{"formula": "intermetallic PtAl2", "sg": "Fm-3m", "case": "O interstitial defect (O_i), another low-energy site, O next to 3 Al, host Pt displaced off lattice sites, 1.15 Å from the nearest ideal Pt site", "xc": "DFT-r2SCAN", "shortest O-Al distance [Å]": 1.84}